First-principles data

formula  system  method  remark  result
Σ17(530) symmetric grain boundary with a [001] tilt axis in FCC Ir  -  LAK + Landauer transport  the same calculation in r2SCAN missed its lab check  specific resistance 0.546 fΩ m²; mean electron reflection probability 52.4 %; Landauer conductance per area 0.9595 ×10¹⁵ S/m²
Σ39 (752)[-111] symmetric tilt grain boundary in CsCl-type NiAl  -  PBEsol + Landauer transport  the same calculation in r2SCAN missed its lab check on pure metals' clean boundaries  specific resistance 0.774 fΩ m²; mean electron reflection probability 44.8 %; Landauer conductance per area 0.5787 ×10¹⁵ S/m²
Σ3 (111)[1-10] symmetric tilt grain boundary in CsCl-type RuAl  -  r²SCAN + Landauer transport  this method missed its lab check on pure metals' clean boundaries  specific resistance 1.50 fΩ m²; mean electron reflection probability 67.6 %; Landauer conductance per area 0.4492 ×10¹⁵ S/m²
hcp Ru(0001) / 7.3 F atoms per nm² / CsCl-type NiAl(110) junction  listed from the bottom up, matched at 13:7 surface cells, strained by up to 1.1%, close-packed rows parallel  PBEsol + Landauer transport  the same calculation in r2SCAN missed its lab check on sharp joins of pure metals; an idealized interface; a lower structure may exist  specific resistance 1.99 fΩ m²; mean electron reflection probability (incident from the lower Ru) 78.5 %; mean electron reflection probability (incident from the upper NiAl) 65.1 %; Landauer conductance per area 0.3611 ×10¹⁵ S/m²
MnP-type NiSi(010) / 7 atomic planes of N-terminated rock-salt TiN(111) / bcc W(110) junction  listed from the bottom up, matched at 4:15:16 surface cells, strained by up to 4.1%, close-packed rows parallel  LAK + Landauer transport  the same calculation in r2SCAN missed its lab check on sharp joins of pure metals; an idealized interface; may not be converged; a lower structure may exist  specific resistance 7.76 fΩ m²; mean electron reflection probability (incident from the lower NiSi) 81.1 %; mean electron reflection probability (incident from the upper W) 84.8 %; Landauer conductance per area 0.1069 ×10¹⁵ S/m²
Si-terminated fluorite CoSi2(111) / one sheet of graphene / Si-terminated fluorite CoSi2(111) junction  listed from the bottom up, matched at 3:7:3 surface cells, each crystal's close-packed rows turned from the last one's by 11° then 11°, the two leads aligned, taking the sheet's zigzag rows  PBEsol + Landauer transport  the same calculation in r2SCAN missed its lab check on sharp joins of pure metals; an idealized interface  specific resistance 22.9 fΩ m²; mean electron reflection probability 95.0 %; Landauer conductance per area 0.04153 ×10¹⁵ S/m²
symmetric tilt grain boundary (115)[11̄0] of C11b-type MoSi₂  -  LAK + Landauer transport  the same calculation in r2SCAN missed its lab check on pure metals' clean boundaries; sensitive to the cell, as the crystal has few channels  specific resistance 10.5 fΩ m²; mean electron reflection probability 55.7 %; Landauer conductance per area 0.05290 ×10¹⁵ S/m²
(314̄4) twin grain boundary in hcp ruthenium  -  PBEsol + Landauer transport  the same calculation in r2SCAN missed its lab check  specific resistance 0.605 fΩ m²; mean electron reflection probability 50.0 %; Landauer conductance per area 0.8266 ×10¹⁵ S/m²
melt-quenched TaN film of about 15 Å thickness between two fcc Cu(111) crystals  the lowest in energy of 3 small samples, listed from the bottom up, close-packed rows parallel, the two leads aligned  PBEsol + Landauer transport  the same calculation in r2SCAN missed its lab check on sharp joins of pure metals; a learned potential made the glass  specific resistance 5.81 fΩ m²; mean electron reflection probability 86.6 %; Landauer conductance per area 0.1492 ×10¹⁵ S/m²
42° (5 1̄ 2)/(2 1̄ 1̄) asymmetric grain boundary in MnP-type RhSi  -  r²SCAN + Landauer transport  this method missed its lab check on pure metals' clean boundaries; a lower structure may exist; may not be converged; sensitive to the cell, as the crystal has few channels  specific resistance 7.70 fΩ m²; mean electron reflection probability (incident from the (5 -1 2) grain) 58.0 %; mean electron reflection probability (incident from the (2 -1 -1) grain) 68.2 %; Landauer conductance per area 0.08198 ×10¹⁵ S/m²
pair of C40-VSi₂(0001) leads joined through 7 × 10¹⁴ atoms cm⁻² of chlorine  listed from the bottom up, close-packed rows parallel  r²SCAN + Landauer transport  this method missed its lab check on sharp joins of pure metals; an idealized interface; its magnetic state is unsure  specific resistance 48.2 fΩ m²; mean electron reflection probability 95.0 %; Landauer conductance per area 0.01972 ×10¹⁵ S/m²
asymmetric 44.4° grain boundary (1 -11 5)/(-1 -1 1) (Σ21) in CsCl-type IrAl  -  r²SCAN + Landauer transport  this method missed its lab check on pure metals' clean boundaries; a form of nearly equal energy has another resistance; may not be converged  specific resistance 6.80 fΩ m²; mean electron reflection probability (incident from the (1 -11 5) grain) 67.7 %; mean electron reflection probability (incident from the (-1 -1 1) grain) 68.0 %; Landauer conductance per area 0.09979 ×10¹⁵ S/m²
the bcc Mo(110) / 3.6 B atoms per nm² / bcc Mo(110) junction  listed from the bottom up, close-packed rows parallel  LAK + Landauer transport  the same calculation in r2SCAN missed its lab check on sharp joins of pure metals; an idealized interface  specific resistance 0.294 fΩ m²; mean electron reflection probability 24.7 %; Landauer conductance per area 0.8403 ×10¹⁵ S/m²
(111) twin interface in MnP-type NiSi  -  PBEsol + Landauer transport  the same calculation in r2SCAN missed its lab check on pure metals' clean boundaries  specific resistance 1.47 fΩ m²; mean electron reflection probability 47.7 %; Landauer conductance per area 0.3250 ×10¹⁵ S/m²
the CsCl-type NiAl(110) / 4 atomic planes of bcc Mo(110) / CsCl-type NiAl(110) junction  listed from the bottom up, matched at 4:6:4 surface cells, strained by up to 2.5%, each crystal's close-packed rows turned from the last one's by 16° then 16°  PBEsol + Landauer transport  the same calculation in r2SCAN missed its lab check on sharp joins of pure metals; an idealized interface  specific resistance 1.73 fΩ m²; mean electron reflection probability 64.6 %; Landauer conductance per area 0.3745 ×10¹⁵ S/m²
interface between fcc Al(111) and WSi₂(110) (space group C11b)  listed from the bottom up, matched at 7:3 surface cells, strained by up to 2.6%, each crystal's close-packed rows turned from the last one's by 19°  r²SCAN + Landauer transport  this method missed its lab check on sharp joins of pure metals; an idealized interface; sensitive to the cell, as the crystal has few channels  specific resistance 6.93 fΩ m²; mean electron reflection probability (incident from the lower Al) 93.1 %; mean electron reflection probability (incident from the upper WSi2) 32.3 %; Landauer conductance per area 0.09058 ×10¹⁵ S/m²
(112̄2)[11̄00] symmetric tilt GB in hcp Zr  -  LAK + Landauer transport  the same calculation in r2SCAN missed its lab check; a lower structure may exist  specific resistance 3.63 fΩ m²; mean electron reflection probability 64.3 %; Landauer conductance per area 0.1770 ×10¹⁵ S/m²
(213̄3) twin interface in WC-type TaN  -  LAK + Landauer transport  the same calculation in r2SCAN missed its lab check on pure metals' clean boundaries; a lower structure may exist; sensitive to the cell, as the crystal has few channels  specific resistance 87.0 fΩ m²; mean electron reflection probability 67.8 %; Landauer conductance per area 0.007801 ×10¹⁵ S/m²
Σ11 (995)/(-3 -3 13)[1-10] asymmetric tilt grain boundary in fcc Al  -  LAK + Landauer transport  the same calculation in r2SCAN missed its lab check; a lower structure may exist  specific resistance 0.418 fΩ m²; mean electron reflection probability (incident from the (995) grain) 35.1 %; mean electron reflection probability (incident from the (-3 -3 13) grain) 38.4 %; Landauer conductance per area 0.8792 ×10¹⁵ S/m²
W-terminated WC-type WC(0001) / bcc W(110) junction  listed from the bottom up, matched at 14:15 surface cells, strained by up to 1.4%, close-packed rows parallel  r²SCAN + Landauer transport  this method missed its lab check on sharp joins of pure metals; an idealized interface  specific resistance 6.18 fΩ m²; mean electron reflection probability (incident from the lower WC) 48.2 %; mean electron reflection probability (incident from the upper W) 86.7 %; Landauer conductance per area 0.1092 ×10¹⁵ S/m²
the fcc Cu(111) / about 10 Å of melt-quenched Ta3SiN2 / fcc Cu(111) junction  the lowest in energy of 3 small samples, listed from the bottom up, close-packed rows parallel, the two leads twinned  r²SCAN + Landauer transport  this method missed its lab check on sharp joins of pure metals; a learned potential made the glass  specific resistance 2.60 fΩ m²; mean electron reflection probability 74.4 %; Landauer conductance per area 0.2858 ×10¹⁵ S/m²
the MnP-type PtSi(010) / 3 O atoms per nm² / MnP-type PtSi(010) junction  listed from the bottom up, close-packed rows parallel  r²SCAN + Landauer transport  this method missed its lab check on sharp joins of pure metals; an idealized interface; a lower structure may exist  specific resistance 2.36 fΩ m²; mean electron reflection probability 50.3 %; Landauer conductance per area 0.2133 ×10¹⁵ S/m²
antiphase boundary on (0 0 1) with displacement vector 1/2[1 0 0] in fluorite PtAl2  -  LAK + Landauer transport  the same calculation in r2SCAN missed its lab check on pure metals' clean boundaries  specific resistance 0.506 fΩ m²; mean electron reflection probability 32.0 %; Landauer conductance per area 0.6317 ×10¹⁵ S/m²
C11b MoSi2(110) / 4 atomic planes of hcp Ru(0001) / C11b MoSi2(110) junction  listed from the bottom up, matched at 1:3:1 surface cells, strained by up to 2.4%, close-packed rows parallel  LAK + Landauer transport  the same calculation in r2SCAN missed its lab check on sharp joins of pure metals; an idealized interface; sensitive to the cell, as the crystal has few channels  specific resistance 24.5 fΩ m²; mean electron reflection probability 72.2 %; Landauer conductance per area 0.02951 ×10¹⁵ S/m²
Σ41 (540)[001] symmetric tilt grain boundary in CsCl-type RhAl  -  PBEsol + Landauer transport  the same calculation in r2SCAN missed its lab check on pure metals' clean boundaries; a lower structure may exist  specific resistance 1.57 fΩ m²; mean electron reflection probability 40.2 %; Landauer conductance per area 0.2554 ×10¹⁵ S/m²
hcp Ru(0001) / Sc-terminated C15 Al2Sc(111) junction  listed from the bottom up, matched at 4:1 surface cells, strained by up to 0.6%, close-packed rows parallel  PBEsol + Landauer transport  the same calculation in r2SCAN missed its lab check on sharp joins of pure metals; an idealized interface  specific resistance 2.47 fΩ m²; mean electron reflection probability (incident from the lower Ru) 83.8 %; mean electron reflection probability (incident from the upper Al2Sc) 50.4 %; Landauer conductance per area 0.2721 ×10¹⁵ S/m²
D023 Al3Zr(114) / 4 atomic planes of hcp Ru(0001) / D023 Al3Zr(114) junction  listed from the bottom up, matched at 2:18:2 surface cells, strained by up to 3%, close-packed rows parallel, the two leads aligned  r²SCAN + Landauer transport  this method missed its lab check on sharp joins of pure metals; an idealized interface; a lower structure may exist  specific resistance 3.12 fΩ m²; mean electron reflection probability 55.3 %; Landauer conductance per area 0.1773 ×10¹⁵ S/m²
Rh/TiN/Rh sandwich with fcc (111) metal and a 4-plane B1 TiN(001) interlayer  listed from the bottom up, matched at 16:11:16 surface cells, strained by up to 1.6%, each crystal's close-packed rows turned from the last one's by 4° then 4°, the two leads twinned  LAK + Landauer transport  the same calculation in r2SCAN missed its lab check on sharp joins of pure metals; an idealized interface  specific resistance 2.69 fΩ m²; mean electron reflection probability 85.7 %; Landauer conductance per area 0.3187 ×10¹⁵ S/m²
Σ21 (4-21)[11-2] symmetric tilt grain boundary in bcc Ta  -  LAK + Landauer transport  the same calculation in r2SCAN missed its lab check  specific resistance 0.775 fΩ m²; mean electron reflection probability 56.2 %; Landauer conductance per area 0.7243 ×10¹⁵ S/m²
fcc Cu(111) / L12 Zr3Al(111) junction  listed from the bottom up, matched at 19:3 surface cells, strained by up to 1.4%, each crystal's close-packed rows turned from the last one's by 7°  LAK + Landauer transport  the same calculation in r2SCAN missed its lab check on sharp joins of pure metals; an idealized interface  specific resistance 1.77 fΩ m²; mean electron reflection probability (incident from the lower Cu) 72.5 %; mean electron reflection probability (incident from the upper Zr3Al) 36.4 %; Landauer conductance per area 0.3082 ×10¹⁵ S/m²
CsCl-type RuAl(110) / about 5 Å of melt-quenched TiN / CsCl-type RuAl(110) junction  the lowest in energy of 3 small samples, listed from the bottom up, close-packed rows parallel  PBEsol + Landauer transport  the same calculation in r2SCAN missed its lab check on sharp joins of pure metals; a learned potential made the glass; the film has reacted with the leads  specific resistance 4.72 fΩ m²; mean electron reflection probability 86.6 %; Landauer conductance per area 0.1833 ×10¹⁵ S/m²
CsCl-type RuSi(110) / 3.3 O atoms nm⁻² / CsCl-type RuSi(110)  listed from the bottom up, close-packed rows parallel  LAK + Landauer transport  the same calculation in r2SCAN missed its lab check on sharp joins of pure metals; an idealized interface; a lower structure may exist  specific resistance 3.32 fΩ m²; mean electron reflection probability 58.9 %; Landauer conductance per area 0.1777 ×10¹⁵ S/m²